Calculated properties

Task: estimate the HSE06 hybrid DFT result for a lanthanum substitutional on zirconium in ordered Hf0.5Zr0.5O2 (Pc, #7) (ordered alloy phase) (remark: shallow levels aren't counted).
Answer: most negative stable charge state -1 e

Task: estimate the HSE06 hybrid DFT result for the complex formed by a fluorine interstitial and a fluorine interstitial in 4H-silicon carbide (P63mc, #186) (remark: shallow levels aren't counted).
Answer: most negative stable charge state -2 e

Task: estimate the HSE06 hybrid DFT result for an yttrium substitutional on hafnium in o-hafnium dioxide (Pca21, #29) (remark: shallow levels aren't counted).
Answer: most negative stable charge state -1 e

Task: estimate the HSE06 hybrid DFT result for the complex formed by a fluorine interstitial and a boron substitutional on silicon in α-quartz silicon dioxide (remark: B_Si–F_i(-2) is lower with its parts further apart; B_Si–F_i can rearrange into a lower defect; shallow levels aren't counted).
Answer: most negative stable charge state -2 e

Q: What does HSE06 hybrid DFT give for Cl on O's site next to N on O's site in monoclinic ZrO2 (P21/c) (remark: shallow levels aren't counted)?
A: The most negative stable charge state is -1 e.

Task: estimate the HSE06 hybrid DFT result for the complex formed by a zirconium substitutional on aluminum and a germanium substitutional on aluminum in AlN (aluminum nitride) (remark: the host may rearrange around Ge_Al–Zr_Al(-2); shallow levels aren't counted).
Answer: most negative stable charge state -2 e